Calculated properties

At the r2SCAN ΔSCF level, a Zn atom (neighbours O at 1.86, 1.92 and 2.01 Å; nearest metal Zn at 2.91 Å; 2.82 Å from the defect) at interstitial H (charge +1; as a hydroxyl; nearest metals Zn at 2.3 Å, In at 2.7 Å, Zn at 2.7 Å, Zn at 2.8 Å and In at 2.8 Å) in amorphous In-Zn oxide (In:Zn = 1:3) (remark: not checked against measurements; a learned potential made the glass; without the cell's charged background, about 0.2 eV higher per unit of positive charge) shows a Zn 2p BE shift vs. mean Zn BE of the defect-free film of 0.12 eV. At the PBE0-D3(BJ)//ωB97X-D3(BJ) level, the gas-phase dissociative electron attachment e⁻ + Ru(CO)2(CNMe) → Ru(CO)2⁻ + CNMe (CNMe: methyl isocyanide) (remark: not checked against measurements) shows a 0 K thermochemical limit for the reaction of 0.59 eV. According to PBE0-D3(BJ), the gas-phase reaction Ta(OEt)5 → Ta(OEt)4 + OEt has a reactant Ta-O distance to the leaving group of 1.917 angstrom, a total Wiberg-Mayer bond index to the leaving ligand of 0.89, a relaxed bond force constant k_relaxed for the bond that dissociates of 325 N/m, a sum of Bader atomic charges over the leaving ligand in the reactant of -0.61 e and a De (frozen fragment geometries) of 528 kJ/mol. According to transition-state theory on r2SCAN+rVV10, the reaction O-H* + Ru(dmbd)(CO)3 → O-Ru(CO)3(dmbd·H)* (Ru(dmbd)(CO)3 = tricarbonyl(2,3-dimethylbutadiene)ruthenium) at a full inhibitor layer of (dimethylamino)trimethylsilane (bound by SiMe3(NMe2) + H* → SiC3H9* + C2H7N; 0.7 per nm²) on methylated a-SiO2 (SiOCH model) with 2.8 Si-CH3 and 1.4 OH per nm² (1.45 nm² periodic slab, gas held at 10 Pa) (remark: not checked against measurements; an unconfirmed saddle; one patch of a glass that a learned potential made; the product can fall back, so it assumes a further step that takes 1 s; the slab may have a lower form; with estimated vibrations) has a log10 of the net turnover frequency in s⁻¹ at 150 °C, neglecting competing reactions of -18.4, a log10 of the net turnover frequency in s⁻¹ at 250 °C, neglecting competing reactions of -17.4 and a log10 of the net turnover frequency in s⁻¹ at 350 °C, neglecting competing reactions of -17.1. At the r2SCAN+rVV10//rev-vdW-DF2 level, CHCO* → CHC* + O* on Ni(111) (remark: not checked against measurements) shows a ΔE_rxn (species adsorbed separately) of -0.19 eV. According to HSE06 on r2SCAN geometries, a Ga atom (bonded to 5 O; 3.08 Å from the defect) at an O vacancy holding one H (charge -1; as H on metal; the missing O was bonded to 2 In and 1 Ga; nearest metals Ga at 1.5 Å, In at 2.0 Å, In at 2.4 Å, Ga at 3.0 Å and Ga at 3.4 Å) in indium gallium oxide (amorphous, 1 In per 2 Ga) (remark: such values missed their lab check; a learned potential made the glass; metals trap two of the electrons, and in HSE06 such forms are almost never as stable as charge +1; the sign means little, as η is near 1) has a quadrupole interaction constant C_Q of the ⁷¹Ga nucleus of -15.5 MHz. According to harmonic transition-state theory on rev-vdW-DF2, CH3N(CH2)CH3* → CH3N(CH)CH3* + H* on Ru(0001) (remark: this method missed its lab check on barriers) has a log10 kf(200 °C) in s⁻¹ of 10.4, a log10 kf(300 °C) in s⁻¹ of 10.9, a log10 kf(400 °C) in s⁻¹ of 11.3 and a 300 °C reverse rate constant per site at unit coverages, log10(k/s⁻¹) of 7.7. At the LAK on r2SCAN geometries level, an O atom (bonded to 1 In and 3 Zn; 3.04 Å from the defect) at interstitial H (charge -1; as a hydroxyl; nearest metals Zn at 2.4 Å, Zn at 2.5 Å, Zn at 2.5 Å, Ga at 2.7 Å and In at 2.8 Å) in amorphous In-Ga-Zn-O (In:Ga:Zn = 5:1:6) (remark: such values missed their lab check; a learned potential made the glass; it may ionize in a larger cell; metals trap two of the electrons, and in HSE06 such forms are almost never as stable as charge +1; includes a lasting rearrangement of the glass) shows a ¹⁷O QCC (C_Q) of -4.46 MHz. At the r2SCAN-D4/SMD//B3LYP-D4 level, the reaction of NH2OH, via its O atom, with the GeO2 cluster model Ge(OH)3-OGe(OH)3 that breaks the Ge–O bond in aqueous solution (3 extra explicit H2O, [etchant] = 1 M, associative alternative to the lowest pathway found) (remark: this method missed its lab check) shows an overall free-energy barrier ΔG‡ (25 °C, largest climb from the reactants or any earlier minimum) of 47.7 kJ/mol. At the LDA level, ZrO2 in the polar orthorhombic Pca2_1 structure with Al replacing 12.5% and Ge replacing 6.25% of the cations, charge-balanced by vacancies on 3.12% of the O sites (fully relaxed, single Zr26Al4Ge2O62 SQS) (remark: not checked against measurements; the polar phase is strongly distorted) shows an a-axis lattice constant of 5.199 angstrom, a lattice constant b of 4.974 angstrom and a unit-cell dimension along the c axis of 5.002 angstrom. According to optB88-vdW, platinum has a relative change in optimized cell volume vs. vdW-DF2-B86R (rev-vdW-DF2) of 2.0 %. At the LDA level, the polar Pca2₁ phase of ZrO2 with 18.8 cat.% Ti (fully relaxed, single Zr26Ti6O64 SQS) (remark: not checked against measurements) shows a tr(ε∞)/3 of 5.91.